As9 Bi7 O24 (space group P1) by r2SCANh -> calculated band gap with SOC 3.40 eV, theoretical density 6.44 g/cm^3, energy relative to competing phases 57 meV atom⁻¹